NbIr3 (Pm-3m), Cr replacing Ir, 1/24 substitution; HSE; density of electronic states g(E) within roughly 0.4 eV on either side of the Fermi level: 0.252 states/eV per atom; spin polarization near the Fermi level: -2.12 %; total magnetization of the cell: 3.03 μ_B; largest local magnetic moment (spin contribution): 3.180 μ_B